First-principles data

P substituting for one Zr atom at a depth of 4.3 Å in Si-terminated ZrSi2(021), axes c < a < b, P relaxes off the site
functional: BEEF-vdW on rescaled rev-vdW-DF2 geometries
remark: the same calculation in rev-vdW-DF2 missed its lab check on pure metals; reference state: metastable, as a structure with a displaced host atom lies lower
segregation energy (from the like site 4.6 Å deep, negative if this site is favored): 0.14 eV

Y-doped polar orthorhombic ZrO2 (Pca2₁) with Y on 6.25% of cation sites and charge-compensating vacancies on 1.56% of O sites, biaxially strained (+3%) (001) film, single Zr30Y2O63 SQS, coherent polarization reversal, O-crossing path through Pbcm (cation planes traversed)
functional: LDA
remark: the same calculation in r2SCAN+rVV10 missed its lab check; real films switch at far lower fields
intrinsic coercive field from the path's steepest slope (forward): 14.1 MV/cm
intrinsic coercive field from the path's steepest slope (backward): 13.3 MV/cm